First-principles data

[DD-PBE0 on HSE06 geometries] monoclinic hafnium dioxide [P2_1/c, #14], ruthenium on the hafnium site (Ru_{Hf}), charge +2, spin 1, about C1 symmetry, nucleus: Ru with 7 O at 1.85 to 2.13 Å, part of the defect and with the most spin (remark: not checked against measurements): ¹⁰¹Ru nuclear quadrupole coupling constant e²qQ/h = 104 MHz